Calculated properties

When BaZnBr4 (space group Pnna) (temperature: 300) is calculated with Boltzmann equation in PET-MAD, on a structure that the potential relaxed and DFT didn't, the proportion of lattice thermal conductivity due to interband phonon tunnelling at room temperature (Boltzmann transport, machine-learned interatomic potential) is 34.85 %, the τ_4ph⁻¹/τ_tot⁻¹ for heat-carrying phonons at room temperature (machine-learned potential, Boltzmann equation) is 19.9 %, the κ-weighted median phonon MFP (MLIP, BTE, 300 K) is 5.7 nm, the phonon thermal conductivity along a at room temperature from the BTE with MLIP force constants is 0.52 W m⁻¹ K⁻¹, the lattice thermal conductivity along the b axis at room temperature from the Boltzmann transport equation with a machine-learning potential is 0.48 W m⁻¹ K⁻¹ and the c-axis lattice thermal conductivity at room temperature from the Boltzmann transport equation with a machine-learned potential is 0.34 W m⁻¹ K⁻¹.